First-principles data

K2Pd3Te4 (space group Fddd) by MACE-MPA-0 (machine-learned potential) -> shear modulus (Hill average) 4.33 GPa, Young's modulus (Hill average) 12.06 GPa, highest zone-centre vibration of the computed cell 181.2 cm⁻¹, Poisson's ratio (Hill average) 0.393, longitudinal speed of sound in a polycrystal 2.118 km/s, transverse speed of sound in a polycrystal 0.889 km/s
NiClI (space group #160) by PBE+D3(BJ) -> volume 23.9 Å³ per atom
Mg2SSe (space group R3m), (11-20) surface, 8.3 Å film by r2SCAN -> electron affinity 3.05 eV
GaSe, two-dimensional structure by r2SCAN -> mean in-plane Young's modulus of the sheet 77.39 N/m
Co2HfSi2 (space group #139), (001) biaxial strain ε∥ = -1.5%, ordered-cell indexing by PBEsol -> density of states within about 0.4 eV of the Fermi level 0.525 states/eV per atom
InAlSbAs(11-20) (space group #156), thickness t = 10.9 Å by r²SCAN+D3(BJ)-ATM -> electron affinity 3.95 eV
Ni (space group Fm-3m), (311) surface, 9.5 Å film by PBE -> density of states within about 0.2 eV of the Fermi level 1.713 states/eV per atom, spin polarisation near the Fermi level -81.08 %, largest spin moment on one atom 0.747 μB
Co2NiAl (space group #139) by PBEsol -> density of states within about 0.4 eV of the Fermi level 1.186 states/eV per atom, spin polarisation near the Fermi level -62.28 %, largest spin moment on one atom 1.287 μB